Calculated properties

formula & case & functional & remark & energy of the pre-reaction complex relative to the gas-phase molecule and the bare glass [eV] \\
\hline
amorphous SiCN:H dielectric whose H atomic fraction is 39% (represented by Si36N22C28H54) & reaction Si-CH3 + HBr → Si-Br + CH4 of one molecule with one Si-CH3 bond, at one 1.88 Å bond picked for a low transition state, with the attacked Si bonded to 1 N and 3 C, and the leaving C to 3 H and 1 Si at angles of 106°, 112° and 116° to the bond & r2SCAN+rVV10 & not checked against measurements; the glass is a bond-switching model & 0.08 \\
non-crystalline SiO2 with 1 mol of OH per 6 mol of Si (simulation cell Si36O75H6) & reaction Si-O + H2O → Si-OH + H-O of one molecule with one Si-O bond, at one 1.64 Å bond picked for a low transition state, with the attacked Si bonded to 4 O, and the leaving O to 2 Si at an angle of 120° to the bond & rev-vdW-DF2 on r2SCAN+rVV10 geometries & not checked against measurements; the glass is a bond-switching model & -0.51 \\
amorphous SiBCN with 8% H (modelled as Si28B24N54C8H10) & reaction B-C + H2 → B-H + H-C of one molecule with one B-C bond, at one 1.42 Å bond picked for a low product, with the attacked B bonded to 1 N and 1 C, and the leaving C to 1 B and 2 Si at angles of 117° and 125° to the bond & r2SCAN on r2SCAN+rVV10 geometries & not checked against measurements; the glass is a bond-switching model; this glass's gap and easiest reactions may be those of defects & -0.08 \\
non-crystalline CaMgSi2O6 & reaction Mg-O + H2O → Mg-OH + H-O of one molecule with one Mg-O bond, at one 1.97 Å bond picked as typical, with the attacked Mg bonded to 6 O, and the leaving O to 1 Si, 1 Mg and 1 Ca at angles of 101° and 129° to the bond & PBE0-D3(BJ) on r2SCAN+rVV10 geometries & not checked against measurements; a learned potential made the glass; other bonds change too; the search is unsure in glasses with a metal & -1.03 \\